Calculated properties

With DFT-r2SCAN, we obtain for spinel Y2ZnS4(100) surface (remark: may be polar) an E_surf of 0.77 J/m^2.

Calculations on Sr2Fe2OSe2F2 (I4/mmm) with DFT-r2SCAN yield a bulk modulus of 74 GPa.

With DFT-r2SCAN, we obtain for Ni4GaGe (Cmcm) a magnetization M of 0.00 Bohr magnetons per atom.

With an optimally tuned hybrid with spin-orbit coupling, we obtain for Ba3Sc4O9 (R-3) a calculated Eg of 5.73 eV.

Calculations on Mg3MnNi8(01-18) surface (R3m) with DFT-r2SCAN yield an E_surf of 1.91 J/m^2.

Calculations on the neutral aluminum vacancy in Au3Al2 (Pnma) (in the aluminum-rich limit) with DFT-r2SCAN yield an E_f of 1.24 eV.

With DFT-r2SCAN, we obtain for Ga16Al16As31N(131) surface (Fmm2) an E_surf of 0.93 J/m^2.

Calculations on TlAgCd2Se4 (Cm) with DFT-r2SCAN yield a magnetization M of 0.00 Bohr magnetons per atom.

Calculations on WC-type NbN (P-6m2) with DFT-PBEsol yield an enthalpy of formation of -1.33 eV/atom. Measurements on NbN (phase not stated) find a formation enthalpy of -56.2 kcal/mol (298 K).

Calculations on the neutral tellurium vacancy in Cu2GeTe2Se (Imm2) (in the tellurium-rich limit) with r2SCAN+rVV10 yield an E_f of 1.89 eV.

Calculations on TiW15Ru48 (Fmm2) with DFT-r2SCAN yield an atomic volume of 14.1 Å³/atom.

With DFT-r2SCAN, we obtain for A15 Ti3Pt(221) surface an E_surf of 2.27 J/m^2.

Calculations on HfMoSi (P-62m) with DFT-r2SCAN yield a volumetric mass density of 10.18 g/cm³, an E_hull (compound itself excluded from the hull) of 81 meV atom⁻¹, a cohesive energy of the solid of 6.21 eV/atom and a Fermi-level density of states of 0.79 per eV per atom.

With DFT-HSE06, we obtain for CuCrAs2S6 (C2/c) a calculated Eg of 1.55 eV.

With r2SCAN+rVV10, we obtain for BiSbTe2 (P3m1) a modulus of rigidity (G) of 16 GPa and a Young's modulus of elasticity of 41 GPa.

With DFT-r2SCAN, we obtain for Zr4ZnSi(211) surface (P4/mcc) an E_surf of 1.83 J/m^2.